DFT (LDA) gives NbAs (I4₁md) a formation energy of -0.77 eV/atom.